* Rh$_{4}$ScSn$_{7}$ (space group #38), well-separated dopants: r²SCAN shortest distance between the two Sc atoms 5.695 Å